Computed values

Within DFT (PBEsol), the band of the symmetric Mo-O stretch of O bonded to Mo (one mode per cell) at the reacting site after the step O-H* + MoO2Cl2 → O-MoO2Cl* + HCl on Si(100)-(2×1) with 0.5 ML OH and 0.5 ML H (one of each on every dimer, OH all on one side of the row) (cell area 1.2 nm²) (remark: the product may have lower forms) is found to have a harmonic vibrational frequency of 994 cm⁻¹.